Computed values

Q: What does DFT-HSE06 give for the neutral point defect Hfᵢ in Hf₃Ge in P1, #1 (32-atom cell)?
A: The electronic DOS in a window of about ±0.4 eV centered on the Fermi energy is 0.530 states/eV per atom.